{"compound": "gaseous SiCl2(OMe2)", "system": "name: dichloro(dimethyl ether)silicon", "method": "G0W0@ωB97X-D3(BJ)//ωB97X-D3(BJ)", "ionization energy of occupied level 7, counted from the highest, degenerate levels grouped [eV]": 13.2, "ionization energy of occupied level 8, counted from the highest, degenerate levels grouped [eV]": 14.2, "ionization energy of occupied level 9, counted from the highest, degenerate levels grouped [eV]": 15.0, "ionization energy of occupied level 10, counted from the highest, degenerate levels grouped [eV]": 15.6, "ionization energy of occupied level 11, counted from the highest, degenerate levels grouped [eV]": 15.8, "ionization energy of occupied level 12, counted from the highest, degenerate levels grouped [eV]": 17.8}
{"compound": "bilayer of BiTeCl (Te-Bi-Cl from the bottom) in AbC AbC stacking", "system": "bottom-up stacking notation, uppercase anions", "method": "r2SCAN+rVV10", "interlayer distance between facing atomic planes [Å]": 3.040, "frequency of the shearing vibration between rigid layers [1/cm]": 13.4, "wavenumber of the rigid-layer breathing mode [1/cm]": 22.2}
{"compound": "alpha-quartz germanium dioxide", "space_group": "P3121", "system": "Y incorporated on the Ge sublattice next to an O monovacancy, charge 0, spin 1/2, about C1 symmetry, nucleus: Y with 6 O at 2.07 to 3.01 Å, part of the defect, 3.47 Å from the atom with the most spin", "method": "r2SCAN on HSE06 geometries", "remark": "this charge is never the stable one", "Voronoi atomic spin population ρ [electrons]": 0.003}
{"compound": "wurtzite GaN", "space_group": "P63mc", "system": "B on Ga's site next to interstitial Be, charge +2, Cs symmetry, local vibrational mode: the 3rd highest of 13", "method": "PBEsol at r2SCAN's lattice", "harmonic frequency [1/cm]": 828}
{"compound": "zinc-blende boron nitride", "system": "antisite B on the N sublattice, charge -1, spin 1/2, about C3v symmetry, nucleus: B with 3 N at 1.57 to 1.59 Å and 1 B at 1.60 Å, 1.6 Å from the atom with the most spin, mean of 3 alike", "method": "DFT-HSE06", "remark": "in a test radical the isotropic part was over 25% off the all-electron value", "¹¹B isotropic HFCC [MHz]": 5.83, "A_dip(¹¹B) (A∥ = A_iso + 2A_dip) [MHz]": 4.04}
{"compound": "amorphous Ga-Zn mixed oxide with a molar Ga-to-Zn ratio of 2:1", "system": "Zn atom (neighbours O at 1.83, 1.93 and 1.95 Å; nearest metal Zn at 2.93 Å; 2.17 Å from the defect) at an O vacancy (charge +2; the missing O was bonded to 2 Ga and 1 Zn; nearest metals Zn at 2.2 Å, Ga at 2.9 Å, Ga at 3.4 Å, Ga at 3.4 Å and Zn at 3.4 Å)", "method": "LAK ΔSCF on r2SCAN geometries", "remark": "not checked against measurements; a learned potential made the glass; includes a lasting rearrangement of the glass; without the cell's charged background, about 0.2 eV higher per unit of positive charge", "ΔBE(Zn 2p) relative to the Zn mean in the defect-free film [eV]": 1.08}
{"compound": "dissociation of adsorbed CHCHNH2 into adsorbed CHCHNH and H on the Co/Si-terminated CoSi2(110) surface", "method": "optB88-vdW//rev-vdW-DF2", "remark": "not checked against measurements", "reaction energy for separately adsorbed reactants and products [eV]": -0.48}
{"compound": "a Si dangling bond (backed by one Ge, one O and one Si) near the interface of SiO2 on Si0.5Ge0.5(001) strained to Si", "system": "0.7 Å into the Si0.5Ge0.5 from interface 2, total charge 0, reaction: Si-H + H′2 → Si-H′ + HH′", "method": "r2SCAN+rVV10", "remark": "one path at one site in one model; the same calculation in HSE06 missed its lab check", "relative energy of the transition structure (zero: neutral passivated defect alone + gaseous H2) [eV]": 2.14}
{"compound": "inward diffusion of N at the Ru(10-11) surface", "system": "the most weakly bound atom of an adsorbed layer of 4.5 N atoms/nm² (3 per cell), with the others left on the surface, from its most stable site up to 2.15 Å deep to that 2.15 to 4.3 Å deep", "method": "r2SCAN+rVV10 on rescaled rev-vdW-DF2 geometries", "remark": "not checked against measurements; not the effective barrier, as the route passes a lower minimum that would trap the atom", "energy of the saddle point relative to the starting site, without zero-point energy [eV]": 1.94}
{"compound": "amorphous In-Ga-Zn-O (In:Ga:Zn = 4:1:1)", "system": "In atom (with a share of the trapped electrons; neighbours O at 2.19, 2.22, 2.38 and 2.50 Å; nearest metal Ga at 2.70 Å; 1.72 Å from the defect) at an O vacancy holding one H (charge -1; as H on metal; the missing O was bonded to 2 In, 1 Ga and 1 Zn; nearest metals In at 1.7 Å, Ga at 1.8 Å, Zn at 2.3 Å, In at 2.5 Å and Zn at 3.8 Å)", "method": "HSE06 ΔSCF on r2SCAN geometries", "remark": "not checked against measurements; a learned potential made the glass; metals trap two of the electrons, and in HSE06 such forms are almost never as stable as charge +1; without the cell's charged background, about 0.2 eV higher per unit of positive charge", "ΔBE(In 3d) relative to the In mean in the defect-free film [eV]": 0.23}
{"compound": "amorphous In-Ga-Zn oxide (In:Ga:Zn = 2:1:2)", "system": "O atom (neighbours Ga at 1.90 Å (which has 4 O), Zn at 2.07 Å (5 O), In at 2.08 Å (4 O), Zn at 2.08 Å (3 O); 2.57 Å from the defect) at interstitial H (charge -1; as H on metal; nearest metals Zn at 1.6 Å, In at 2.1 Å, In at 2.6 Å, In at 3.0 Å and In at 3.4 Å)", "method": "HSE06 on r2SCAN geometries", "remark": "such values missed their lab check; a learned potential made the glass; usually not the lowest form at this charge", "¹⁷O QCC (C_Q) [MHz]": 2.68, "quadrupolar asymmetry parameter ηQ": 0.81}
{"compound": "the gas-phase dissociation SnMe3(OSiH3) → SnMe3 + SiH3O", "method": "CCSD(T)//ωB97X-D3(BJ)", "remark": "not checked against measurements", "BDE(0 K) [eV]": 4.52}